Calculated properties

compound, symmetry, case, method, remark, "direct nonradiative multiphonon hole capture cross section at T = 300 K, initial charge state -1 [cm²]"
bixbyite indium oxide, Ia-3, "V_In–F_i complex, at the In site with 6 O neighbors (average distance 2.19 Å), spin moment 2 μB in the 0 charge state and 1 μB in the -1 charge state", DD-r²SCAN + one-dimensional multiphonon theory with HSE06 coupling, "the same atoms are lower as another defect; one charge is never the lowest (negative U); the host also self-traps holes; from an extrapolated curve; other routes probably dominate; such values missed their lab check badly, and real capture can be far faster", 2.9e-17